Computed values

DFT (LDA) run on CuSiP2 (space group P-4m2) finished: elastic Debye temperature = 436.5 K
HISS run on BaSe2S (space group P-421m) finished: elastic Debye temperature = 217.8 K
DFT (PBEsol) run on Ca4As2HI (space group R-3m) finished: elastic Debye temperature = 246.5 K
DFT (PBEsol) run on NaRhSe2 (space group R3m) finished: elastic Debye temperature = 242.6 K